Computed values

1. amorphous SiO2 with 4.1 OH per nm², reaction Ru(tmm)(CO)3 → Ru(tmm)(CO)2* + CO (Ru(tmm)(CO)3 = tricarbonyl(trimethylenemethane)ruthenium) at a full inhibitor layer of trimethoxy(phenyl)silane (bound by SiPh(OMe)3 + H* → SiC8H11O2* + CH4O; 2.1 per nm²), less one molecule per cell,, 1.45 nm² cell: r²SCAN+rVV10 (remark: not checked against measurements; an unconfirmed saddle; one patch of a glass that a learned potential made; the reference layer relaxed to a lower form; the slab has a lower form) apparent barrier (transition state vs. separated reactants) 1.05 eV, E_TS − E_IS, with the adsorbed state as initial state (IS) 1.83 eV, ΔE_TS = E_TS(with inhibitor) − E_TS(without inhibitor), best site on each surface 0.02 eV